At the DFT (r2SCAN) level, a Ti atom (bonded to 5 N at 1.93 to 2.16 Å and 1 F at 2.45 Å; bonded to the added F; 2.2 Å into the electrode from the electrode's outer plane) at interstitial F (2.4 Å into the electrode from the electrode's outer plane) in a stack of monoclinic ZrO2(010) between TiN(001) electrodes with 5.5 more O per nm² (remark: one small model of the interface; includes a wider rearrangement of the stack; atoms move off their sites) shows a Bader charge of Ti (ground state) of 1.87 e.
According to r²SCAN on r²SCAN+rVV10 geometries, a surface Ti atom (bonded to 9 Ti, and to C of the adsorbate; level with the adsorbate-free surface's top heavy atom) beside reacted SiMe3(NMe2) (split into C5H14NSi (on Ti) and H (on Ti)) on bare Ti(0001) (coverage 0.84 per nm²) (remark: other products may be lower) has a Bader charge of Ti (ground state) of 0.12 e and a Bader charge of Ti (with the core hole, counting its charge) of -0.56 e.
According to DFT (r2SCAN), Ti hopping between interstitial positions in vanadium nitride (P-6m2, hexagonal) has a Bader charge of Ti (at the transition state) of 1.34 e, a magnetic moment of Ti (at the transition state) of 0.06 μB, a relaxation volume (at the transition state) of 20.2 Å³, a shortest Ti-N distance (at the transition state) of 1.92 Å and a shortest Ti-V distance (at the transition state) of 2.04 Å.
At the r²SCAN on r²SCAN+rVV10 geometries level, a surface Ti atom (bonded to 6 O; 1.5 Å below the adsorbate-free surface's top heavy atom) beside reacted SiH2I2 (split into H2ISi (on O) and I (on Ti)) on hydroxylated anatase TiO2(001) surface (4.7 terminal OH/nm²) (coverage = 0.78/nm2) (remark: the real surface's full reconstruction is left out; other products may be lower; less sure, as electrons probably drifted into a level that the hole pulls down) shows a Bader charge of Ti (with the core hole, counting its charge) of 2.09 e.
At the r²SCAN on r²SCAN+rVV10 geometries level, a Ti atom (in C7H13N2Ti; bonded to 2 N and 5 C, and to N of the surface) of the adsorbed product of the step N-Ti(C5H5)(NMe2)2* + NH3 → N-Ti(C5H5)(NH2)(NMe2)* + HNMe2 (earlier: TiCp(NMe2)3 binds at N-H and loses NMe2 as HNMe2) on TiN(111), with a full layer of NH in the places of the next N (coverage 1.08 per nm²) (remark: an idealized termination; the product may have lower forms) shows a Bader charge of Ti (ground state) of 1.99 e, a Bader charge of Ti (with the core hole, counting its charge) of 1.64 e and an adsorbate's gain of Bader electrons with the core hole (which overstates the charge transfer) of 1.12.
At the DFT (r2SCAN) level, (100) cleavage through a layer of substitutional Ti on Mo sites in molybdenum (Im-3m, cubic) (2.52 Ti atoms/nm² (1 per 4 primitive in-plane cells), charge-neutral supercell, cleavage plane between atomic layers 1.58 Å apart, Ti in the crystal prior to cleavage) (remark: r2SCAN probably overstates the clean faces' magnetism) shows a Bader charge of Ti of 1.16 e, a shortest Ti-Mo distance of 2.739 Å and an expansion normal to the sheet of 0.00 Å.
At the DFT (r2SCAN) level, one excess Ti atom in hydrogenated a-SiCN at 39 at.% H (in charge state +1, mean value across supercells) (remark: the glass is a bond-switching model) shows a Bader charge of Ti (at the start of migration) of 1.75 e, a net spin moment (at the start of migration) of 1 μB, a distance from Ti to its nearest atom (at the start of migration) of 1.85 Å and a strain energy of the glass (at the start of migration) of 5.80 eV.
According to r²SCAN on r²SCAN+rVV10 geometries, a surface Ti atom (bonded to 8 Si, and to Cl of the adsorbate; 0.1 Å above the adsorbate-free surface's top heavy atom; one of 2 alike) beside reacted PCl3 (split into P (on Si and Ti) and 3 × Cl (on Ti)) on bare C54-TiSi2(001) (coverage 0.64 per nm²) (remark: the thin slab distorts; the surface is metastable, as it has a lower form; other products may be lower) has a Bader charge of Ti (ground state) of 1.39 e, a Bader charge of Ti (with the core hole, counting its charge) of 0.99 e and a range of the initial-state Ti 2p3/2 shifts over the like atoms (highest less lowest) of 0.09 eV.
According to DFT (r2SCAN), Ti interstitial in a-HfSiO4 (charge state +1, averaged over the lowest-energy site in each cell) (remark: a learned potential made the glass; charge or spin leaves the guest in some cells) has a Bader charge of Ti of 1.62 e and a net spin moment of 1 μB.
At the DFT (r2SCAN) level, Ga on Si's site next to Ti on Si's site in 4H-SiC (P63mc) (4H polytype, charge -1, on the Si site with 4 C at 1.89 to 1.90 Å and the Si site with 4 C at 1.88 to 1.89 Å, atom: Ti with 4 C at 1.97 to 2.02 Å, part of the defect) shows a Bader charge of Ti (ground state) of 1.78 e.
At the DFT (r2SCAN) level, Ti hopping between interstitial positions in nickel disilicide (Fm-3m, cubic) shows a Bader charge of Ti (at the transition state) of 1.23 e, a magnetic moment of Ti (at the transition state) of 0 μB, a relaxation volume (at the transition state) of 22.9 Å³, a shortest Ti-Si distance (at the transition state) of 2.36 Å and a shortest Ti-Ni distance (at the transition state) of 2.55 Å.
At the DFT (r2SCAN) level, a Ti dopant on an Al site in niobium trialuminide (I4/mmm, tetragonal) (lowest-energy inequivalent site) shows a Bader charge of Ti of 0.96 e, a magnetic moment of Ti of 0.25 μB, a relaxation volume of 3.0 Å³, a shortest Ti-Nb distance of 2.77 Å and a shortest Ti-Al distance of 2.87 Å.
According to DFT (r2SCAN), an extra Ti atom in amorphous Si4O5N2 (charge +2, mean over cells' lowest sites) (remark: a learned potential made the glass; charge or spin leaves the guest in some cells) has a Bader charge of Ti of 1.70 e and a net spin moment of 2 μB.
According to r²SCAN on r²SCAN+rVV10 geometries, a Ti atom (in C6H15O3Ti; bonded to 3 O, and to 2 O of the surface) of the adsorbed product of the step O-Ti(OiPr)3* + H2O → O-Ti(OH)(OiPr)2* + iPrOH (earlier: Ti(OiPr)4 binds at O-H and loses OiPr as iPrOH) on hydroxylated monoclinic HfO2(-111), with 2.3 terminal OH and 2.3 bridging OH per nm² (coverage 0.76 per nm²) (remark: the product may have lower forms) has a Bader charge of Ti (ground state) of 2.25 e, a Bader charge of Ti (with the core hole, counting its charge) of 2.04 e and an adsorbate's gain of Bader electrons with the core hole (which overstates the charge transfer) of 0.56.
According to DFT (r2SCAN), Ti diffusion by exchange with a vacancy in hafnium carbide (Fm-3m, cubic) (substitutional on the Hf site, paired with V_Hf) has a Bader charge of Ti (at the transition state) of 1.71 e, a magnetic moment of Ti (at the transition state) of 0 μB, a relaxation volume (at the transition state) of 6.0 Å³ and a shortest Ti-C distance (at the transition state) of 1.92 Å.